## Y4GaSi3 [Cm]
DFT (r2SCAN) results
average Ga-site bond length (2 nearest neighbors): 2.538 Å